## gas-phase electron-impact dissociative ionization e + SiCl(OH) → SiCl⁺ + OH + 2e
CCSD(T)//ωB97X-D3(BJ) results
remark: not checked against measurements
thermochemical threshold energy at 0 K: 12.61 eV

## TaN [P-62m, #189], chlorine interstitial (Cl(i)), another low site, Cl takes a site of N and pushes that atom out, Cl next to 5 Ta and 6 N, host N displaced off the lattice sites, 0.16 Å from the nearest ideal N site
PBEsol on rescaled r²SCAN geometries results
remark: not checked against measurements; the small cell strains the interstitial, raising its energy
relative energy (above r2SCAN's most stable site, which has Cl next to 5 Ta and 3 N, host N displaced off the lattice sites; without zero-point energy): 0.05 eV

## TiO2 (anatase, 8 f.u. cell, 1 Sn in place of Ti), (101) film at -2% biaxial strain, space group Cm
r²SCAN+rVV10 results
remark: not checked against measurements
effective coordination number of Sn: 5.9
largest displacement of Sn from its ideal site: 0.06 Å
largest displacement of O from its ideal site: 0.13 Å

## amorphous 1:2:1 indium-gallium-zinc oxide, O atom (bonded to 3 In and 1 Ga; 3.17 Å from the defect) at interstitial H (charge -1; as H on metal; nearest metals Zn at 1.7 Å, In at 2.0 Å, In at 2.6 Å, Zn at 3.0 Å and Ga at 3.1 Å)
r2SCAN results
remark: such values missed their lab check; a learned potential made the glass; usually not the lowest form at this charge
quadrupole coupling C_Q of ¹⁷O: 2.07 MHz
field-gradient asymmetry η: 0.26

## H2O on O/Rh(111) at an O precoverage of 11.9 atoms/nm², 1.01 nm² cell
RPBE//rev-vdW-DF2 results
remark: the same calculation in rev-vdW-DF2 missed its lab check on clean surfaces
adsorption energy (negative if bound): -0.21 eV
change in adsorption energy from the clean surface (positive if weaker): -0.14 eV

## layered hexagonal GaN co-doped with 4.17 cat% Zn and 2.08 cat% Nb, held flat, stress-free, one quasi-random Ga45Zn2NbN48 cell
r²SCAN+rVV10 results
volume per cation site: 22.36 Å³
c/a ratio: 1.427

## Ruddlesden-Popper Sr2TiO4 in which potassium occupies 1 of the Sr sites and tantalum occupies 1 of the Ti sites in each 4-formula-unit cell, lowest arrangement found, stress-free, space group Pmm2, the ideal Ruddlesden-Popper cell's axes a ≤ b
r²SCAN+rVV10 results
remark: not checked against measurements
lattice constant a: 3.904 Å
lattice constant b: 3.904 Å
lattice constant c: 12.637 Å
volume per formula unit: 96.31 Å³
mean bond angle at the anions that join octahedra: 177.2 degrees
largest deviation of a cell angle from 90°: 0.1 degrees

## gas-phase ion-pair formation e⁻ + InMeBr2 → InMeBr⁺ + Br⁻ + e⁻
B2GP-PLYP-D3(BJ)//ωB97X-D3(BJ) results
remark: not checked against measurements
thermochemical threshold energy at 0 K: 6.98 eV